Simulation summary

- Zn2SiO5 in Imm2: DFT-r2SCAN B_0 102 GPa
- Sc7P3 in P6_3mc: r2SCAN+rVV10 B_0 87 GPa
- NaAsF6 in R-3: r2SCAN+rVV10 B_0 20 GPa
- MnSb2O6 in P321: r2SCAN+U B_0 159 GPa
- Fe2CuGe2 in Pnma: DFT-r2SCAN B_0 124 GPa
- UNi4Al in F-43m: DFT (LDA) B_0 207 GPa
- LuIrSn in P-62m: DFT-r2SCAN B_0 136 GPa
- Fe5Sn in P-3m1: DFT-PBEsol B_0 169 GPa
- Zn2SiSe4 in I-4: DFT-r2SCAN B_0 47 GPa
- MgPt2Sn2 in Pmmn: r2SCAN+rVV10 B_0 122 GPa
- LiV4O10 in Pmn2_1: r2SCAN+U B_0 55 GPa
- KSn4Se8 in R-3m: DFT-r2SCAN B_0 19 GPa
- Sc2TeI2 in R-3m: r2SCAN+D4 B_0 24 GPa
- PbNb8O14 in Pbam: DFT-r2SCAN B_0 192 GPa
- BaMnTeO6 in P312: DFT-r2SCAN B_0 104 GPa
- GeTeS in P2_1/c: r2SCAN+D4 B_0 17 GPa